Ti2ZrHfGe4Si4 (space group C2), +1.2% [100] uniaxial strain / DFT-PBEsol / electronic density of states near the Fermi level (within about 0.4 eV) 0.353 states/eV per atom / E(ε) − E(0) 2.045 meV atom⁻¹ / uniaxial stress (tension positive) 3.926 GPa
Ge3Si (space group P3m1), +0.75% (0001) biaxial strain / PBE0 / theoretical minimum direct band gap 1.395 eV
bismuth tellurochloride (space group P63mc) / PET-MAD-S 1.6+D3(BJ) (machine-learned potential) / V/N 33 A^3/atom
simple cubic antimony / PBE+SOC / electronic density of states near the Fermi level (within about 0.4 eV) 0.587 states/eV per atom
BaSi2 (space group P6/mmm) / TPSS / electronic density of states near the Fermi level (within about 0.2 eV) 0.579 states/eV per atom / mean magnitude of the group velocity on the Fermi surface 5.679 10⁵ m/s
LiSbO2 (space group P4mm), +1.6% [110] uniaxial strain / vdW-DF-cx (remark: doubtful: it relaxed to a cell whose proportions differ from the given one's by over 8%) / wavenumber of the lowest-lying optical phonon at the Brillouin zone centre (negative if imaginary) 226.8 cm^-1
Hf2ScKO6 (space group Amm2) / DFT-r2SCAN (remark: doubtful) / electron band mass 2.20 m_0
HgBa (space group Pm-3m), -1% (001) biaxial strain / PBE+D4 / V/N 35 A^3/atom
Sn2Ag3Pd3 (space group Pmm2), -0.8% (100) biaxial strain / DFT-r2SCAN / V/N 17 A^3/atom
Cd2SeTe (space group P3m1), -1% [1-100] uniaxial strain / DFT-HSE06 / theoretical minimum direct band gap 0.758 eV
yttrium orthoaluminate (space group R-3), +1.5% biaxial strain parallel to (0001), zero out-of-plane strain / PET-OMAD-S (machine-learned potential) / E(ε) − E(0) 7.157 meV atom⁻¹ / average in-plane normal stress (+ tensile, − compressive) 6.577 GPa
Al3Cu3Co2 (space group P-6m2) / DFT-PBE / V/N 13 A^3/atom